Computed values

| formula | space group | case | functional | remark | result |
|---|---|---|---|---|---|
| Sc$_{4}$Hf$_{12}$ON$_{15}$ | Im$\bar{3}$m, No. 229 | spin-unpolarized | r2SCAN | - | density 11.48 g/cc; cohesive energy of the solid 7.26 eV/atom; density of states at the Fermi level 0.261 per eV per atom |
| langasite-type Sr$_{3}$Ga$_{3}$TaSi$_{2}$O$_{14}$ | - | - | HSE06 | - | theoretical smallest valence-to-conduction band separation at the same k-point 5.91 eV |
| HfZr3N4 | P-3m1 | - | r2SCAN | - | net spin moment 0.00 μ_B/atom |
| Pr2H4Te | R-3m | - | HSE06 | 4f levels left out | theoretical smallest valence-to-conduction band separation at the same k-point 2.25 eV; theoretical band gap with SOC 1.96 eV |
| AuSb | Fm$\bar{3}$m, No. 225 | (311) facet | r2SCAN+rVV10 | - | electron work function 4.66 eV |
| Nb$_{2}$Te | P2$_{1}$/m, No. 11 | - | r2SCAN+D4 | - | density 8.17 g/cc; energy above the lowest-energy combination of other phases 47 meV per atom; density of states at the Fermi level 0.66 per eV per atom |
| MoRu$_{3}$ | P6$_{3}$/mmc, No. 194 | dilute limit of Ta doping | r2SCAN | - | enthalpy of dissolution per Ta atom -0.63 eV; Ta dissolution enthalpy under solute-saturated conditions 0.41 eV; Ta solute misfit volume ΔV 2.2 Å³ |
| Y2Hf2N3 | R-3m | (01-18) surface | r2SCAN | - | electron work function 2.68 eV |
| β-Er$_{2}$Si$_{2}$O$_{7}$ | - | neutral oxygen vacancy (V$_\text{O}$), O-rich regime | r2SCAN | - | formation enthalpy 6.03 eV |
| NdMg$_{2}$Ag | Fm$\bar{3}$m, No. 225 | (310) facet | r2SCAN | - | surface energy per unit area 0.92 J m-2 |
| WSiO$_{5}$ | C2/c, No. 15 | - | G0W0 with spin-orbit coupling | - | theoretical bandgap 4.22 eV |
| BiSbTe3 | P2/m | Zr on Sb's site | a hydrogen-like model (on r2SCAN+rVV10's band mass) | a hydrogen-like estimate | HSE06 donor ionization energy 0.00 eV; deepest defect level from the nearest band edge (HSE06) 0.00 eV |